{"formula": "(110) NaCaPt2Ge surface", "sg": "Cc", "xc": "r²SCAN", "surface formation energy [J/m²]": 0.96}
{"formula": "(010) Hf5Ge4 surface", "sg": "Pnma", "xc": "r²SCAN", "surface formation energy [J/m²]": 1.56}
{"formula": "(11-1) Sr2MgTeO6 surface", "sg": "C2/m", "xc": "r²SCAN", "surface formation energy [J/m²]": 1.41}
{"formula": "(001) Ti4CuO2 surface", "sg": "Cmcm", "xc": "r²SCAN", "surface formation energy [J/m²]": 1.84}